Calculated properties

CsK2RbI2Br2 (I-4m2); vdW-DF; energy of mixing ΔE_mix (reference states: CsRb3I2Br2 and CsK3I2Br2, both in space group I4/mmm) -2.340 meV atom⁻¹